Calculated properties

* cubic Laves phase GdMg2: r²SCAN interband ε2 (3 eV) 10, interband ε2 (5 eV) 6.8
* Sc3Ir4Ga (Pmmm): r²SCAN interband ε2 (0.5 eV) 85, interband ε2 (0.75 eV) 80, interband ε2 (1 eV) 55, interband ε2 (1.25 eV) 42, interband ε2 (1.5 eV) 27, interband ε2 (2 eV) 15
* Mn2NiGe (F-43m): r²SCAN interband ε2 (3 eV) 16, interband ε2 (5 eV) 9.9
* NbPd6Cu (P4/mmm): r²SCAN interband ε2 (0.5 eV) 36, interband ε2 (0.75 eV) 37, interband ε2 (1 eV) 35, interband ε2 (1.25 eV) 37, interband ε2 (1.5 eV) 47, interband ε2 (2 eV) 47
* Sc2HfIr2 (P-3m1): r²SCAN interband ε2 (3 eV) 11, interband ε2 (5 eV) 15
* ScPd4In3 (I4/mmm): r²SCAN interband ε2 (0.5 eV) 45, interband ε2 (0.75 eV) 31, interband ε2 (1 eV) 26, interband ε2 (1.25 eV) 24, interband ε2 (1.5 eV) 19, interband ε2 (2 eV) 14
* Ba3Ag8Zn3 (Immm): r²SCAN interband ε2 (3 eV) 5.2, interband ε2 (5 eV) 3.7
* Rh3Ir2 (P21/m): r²SCAN interband ε2 (0.5 eV) 157, interband ε2 (0.75 eV) 77, interband ε2 (1 eV) 55, interband ε2 (1.25 eV) 50, interband ε2 (1.5 eV) 48, interband ε2 (2 eV) 36
* IrSi2 (Fm-3m): r²SCAN interband ε2 (3 eV) 4.4, interband ε2 (5 eV) 5.3
* RhPt (R-3m): r²SCAN interband ε2 (0.5 eV) 218, interband ε2 (0.75 eV) 104, interband ε2 (1 eV) 62, interband ε2 (1.25 eV) 43, interband ε2 (1.5 eV) 36, interband ε2 (2 eV) 27
* Zr2TiRh2In3 (Amm2): r²SCAN interband ε2 (0.5 eV) 63, interband ε2 (0.75 eV) 49, interband ε2 (1 eV) 44, interband ε2 (1.25 eV) 37, interband ε2 (1.5 eV) 35, interband ε2 (2 eV) 23
* Sc2Ni3 (Immm): r²SCAN interband ε2 (0.5 eV) 53, interband ε2 (0.75 eV) 36, interband ε2 (1 eV) 28, interband ε2 (1.25 eV) 29, interband ε2 (1.5 eV) 30, interband ε2 (2 eV) 23
* AlGeTe3 (Cmc21): r²SCAN+rVV10 interband ε2 (3 eV) 17, interband ε2 (5 eV) 10
* Mg5AgAu2 (Pbam): r²SCAN interband ε2 (3 eV) 5.0, interband ε2 (5 eV) 2.6
* Mg3Pd4In (I4/mmm): r²SCAN interband ε2 (0.5 eV) 39, interband ε2 (0.75 eV) 11, interband ε2 (1 eV) 5.2, interband ε2 (1.25 eV) 3.5, interband ε2 (1.5 eV) 2.9, interband ε2 (2 eV) 5.2
* LaCoZn2Ga (P4/mmm): r²SCAN interband ε2 (3 eV) 16, interband ε2 (5 eV) 8.9